Simulation summary

Crystal & Symmetry & Method & Lowest optical phonon frequency at Γ (imaginary shown as negative) [cm-1] \\
\hline
Au$_8$Mo & I4/mmm, tetragonal & DFT-r2SCAN & 61.10 \\
ZnLa$_2$O$_2$ & I4/mmm, tetragonal & PET-OMat-S (machine-learned potential) & 76.32 \\